According to DFT (r2SCAN), a neutral Nb-site vacancy in InNb3O9 (#4) has a total magnetic moment difference (cell with one vacancy minus perfect cell) of 1 Bohr magnetons. At the r²SCAN+rVV10 level, a neutral Al-site vacancy in CdAlSbTe (#160) shows a total magnetic moment difference (cell with one vacancy minus perfect cell) of 2.45 Bohr magnetons.